gaseous RhF3 (name: rhodium trifluoride) was studied in ωB97X-D3(BJ), where its length of the shortest bond between central Rh and ligand F equals 1.814 Å, its maximum centre-to-ligand Rh–F distance equals 1.844 Å, its smallest F–Rh–F valence angle equals 99 degrees and its widest F–Rh–F angle equals 162 degrees.